| formula | case | theory | remark | result |
|---|---|---|---|---|
| CoSi₂(111) terminating in a Si-Co-Si sandwich layer, without adsorbates | reaction MoCl5 → MoCl4* + Cl*, supercell area of 1.10 nm² | r2SCAN+rVV10 | - | dTS(Mo–Cl) of the bond cleaved in the reaction 3.31 angstrom; lower limit on the imaginary-mode wavenumber at the TS 37 1/cm; zero-point energy of the transition state less that of the separated reactants 0.04 eV |
| Co(0001), with a full layer of H in fcc hollows | reaction MoO2Cl2 → MoO2Cl* + Cl*, 0.84 nm² cell | r2SCAN+rVV10 | an unconfirmed saddle | dTS(Mo–Cl) of the bond cleaved in the reaction 3.66 angstrom; lower limit on the imaginary-mode wavenumber at the TS 35 1/cm |
| Mo(110)-(2×1)-O (0.5 ML, threefold hollow sites) | reaction MoO2Cl2 → MoO2Cl* + Cl*, supercell area of 1.12 nm² | r2SCAN+rVV10 | its electronic state is in doubt; other bonds change too | dTS(Mo–Cl) of the bond cleaved in the reaction 2.77 angstrom; lower limit on the imaginary-mode wavenumber at the TS 76 1/cm |